DFT results

formula, case, theory, remark, net unpaired spin inside the atomic Voronoi polyhedron [electrons]
alpha-Al2O3, "point defect Ru_{i}, charge 0, spin 1, about S6 symmetry, nucleus: Ru with 2 Al at 2.20 Å and 6 O at 2.22 Å, part of the defect and with the most spin", DD-PBE0 on HSE06 geometries, the ground state is unsure, 1.623